Simulation summary

* HfTiTaN3 (hafnium titanium tantalum nitride) [P3m1], (11-20) slab, 7.7 Å film: DFT (r2SCAN) density of states within about 0.2 eV of the Fermi level 0.473 states/eV per atom
* Bi4O4BrCl3 [I4mm]: PBE+D3(BJ) hole mass (harmonic mean over directions) 1.429 m_e, shear modulus (Hill average) 29.28 GPa, Young's modulus (Hill average) 73.73 GPa, highest zone-centre vibration of the computed cell 486.7 cm⁻¹, energy of mixing from BiOBr and BiOCl in the P4/nmm structure 3.379 meV/atom, Poisson's ratio (Hill average) 0.259